DFT results

With vdW-DF-cx, we obtain for GeSc2HfO6 in P-6m2 (on the lattice of CdSc2HfO6) a density of states within about 0.2 eV of the Fermi energy of 0.102 states/eV per atom.

Calculations on GaTi5 in Cmmm with r²SCAN yield a density of states within about 0.2 eV of the Fermi energy of 1.190 states/eV per atom.

With LDA, we obtain for Au4Ti in I4/m ((001) plane strained biaxially by +2%) (remark: doubtful: the average over energy may be far from the value at the Fermi level itself, and can even change the other way) a density of states within about 0.2 eV of the Fermi energy of 0.519 states/eV per atom.

Calculations on Ni2AuZn in P4/mmm (at 2.5 GPa) with r²SCAN yield a density of states within about 0.2 eV of the Fermi energy of 0.752 states/eV per atom, an average Fermi velocity of 3.141 10⁵ m/s, a spin polarization ratio near the Fermi energy of -69.54 % and a max. atomic spin moment m_s of 0.379 Bohr magnetons.

With LDA, we obtain for Pd3TeSSe4 in P3m1 ((0001) plane strained biaxially by +0.5%) a density of states within about 0.2 eV of the Fermi energy of 0.444 states/eV per atom.

With r²SCAN, we obtain for Au3Cu2La2 in C2/m (P = 1 GPa) a density of states within about 0.2 eV of the Fermi energy of 0.561 states/eV per atom.

With LDA, we obtain for Al2ScC6 in P6/mmm (keeping the ScAl2B6 lattice) a density of states within about 0.2 eV of the Fermi energy of 0.381 states/eV per atom.

Calculations on HfPSe in Immm with AM05 yield a density of states within about 0.2 eV of the Fermi energy of 0.145 states/eV per atom.

With GFN1-xTB (tight binding), we obtain for PbSi3C2Ge2 in Cm (P = 1.5 GPa) a density of states within about 0.2 eV of the Fermi energy of 0.171 states/eV per atom.

With GGA-PBEsol, we obtain for MoNb2C in Cmcm a density of states within about 0.2 eV of the Fermi energy of 0.699 states/eV per atom.

Calculations on V2NbGe2Si4 in Fmm2 with HSE yield a density of states within about 0.2 eV of the Fermi energy of 0.295 states/eV per atom.

Calculations on MnCrF6 in R-3 with vdW-DF-cx yield a density of states within about 0.2 eV of the Fermi energy of 0.511 states/eV per atom, a spin polarization ratio near the Fermi energy of 85.32 % and a max. atomic spin moment m_s of 3.502 Bohr magnetons.

With HSE, we obtain for CoFe in Pnma a density of states within about 0.2 eV of the Fermi energy of 0.302 states/eV per atom, a spin polarization ratio near the Fermi energy of -24.23 % and a max. atomic spin moment m_s of 3.251 Bohr magnetons. Experimentally, CoFe (ordered CsCl type, Pm-3m) has an ordered moment of 3.05 μB (for Fe, approximate).

With GGA-PBEsol, we obtain for InPt2Ti2 in P4/mbm a density of states within about 0.2 eV of the Fermi energy of 0.815 states/eV per atom.

With GGA-PBEsol, we obtain for W2VSe4Te2 in P3m1 a density of states within about 0.2 eV of the Fermi energy of 0.206 states/eV per atom, a spin polarization ratio near the Fermi energy of -29.59 % and a max. atomic spin moment m_s of 1.080 Bohr magnetons.

Calculations on PtNiHf5Ti in Pmm2 with r²SCAN yield a density of states within about 0.2 eV of the Fermi energy of 1.109 states/eV per atom.

Calculations on IrO2 in R-3m with HSE06+D3(BJ) (remark: doubtful: the average over energy may be far from the value at the Fermi level itself, and can even change the other way) yield a density of states within about 0.2 eV of the Fermi energy of 0.567 states/eV per atom.

With r²SCAN+D3(BJ), we obtain for Ga3Nb2Ti in Cmmm (keeping the TiV2Ga3 lattice) a density of states within about 0.2 eV of the Fermi energy of 0.324 states/eV per atom.

Calculations on CoNiPt6 in I4/mmm with r²SCAN yield a density of states within about 0.2 eV of the Fermi energy of 0.807 states/eV per atom, a spin polarization ratio near the Fermi energy of -37.65 % and a max. atomic spin moment m_s of 2.255 Bohr magnetons.

Calculations on TiWBa2O6 in Fm-3m (keeping the Sr2WTiO6 lattice) with HISS yield a density of states within about 0.2 eV of the Fermi energy of 0.232 states/eV per atom.

With r²SCAN, we obtain for Al2CuCoRh2Ti2 in P-4m2 a density of states within about 0.2 eV of the Fermi energy of 0.530 states/eV per atom, a spin polarization ratio near the Fermi energy of 33.65 %, a G_VRH of 81.55 GPa, a Hill Young's modulus E_H of 213.0 GPa, an elastic modulus C11 of 310.6 GPa and an elastic modulus C12 of 91.32 GPa.

Calculations on SnAuSc in P-62m with WC yield a density of states within about 0.2 eV of the Fermi energy of 0.560 states/eV per atom.

With LDA, we obtain for CuNi2 in P-3m1 ((0001) plane strained biaxially by +1.5%) a density of states within about 0.2 eV of the Fermi energy of 1.369 states/eV per atom, an average Fermi velocity of 2.417 10⁵ m/s, a spin polarization ratio near the Fermi energy of -65.75 %, a max. atomic spin moment m_s of 0.438 Bohr magnetons, a μ_orb of the most magnetic element of 0.038 Bohr magnetons and a ΔE vs. the undeformed cell of 6.106 meV per atom.

With r²SCAN, we obtain for Sn2CoCu3Ag2 in Pm (P = 4 GPa) a density of states within about 0.2 eV of the Fermi energy of 0.468 states/eV per atom.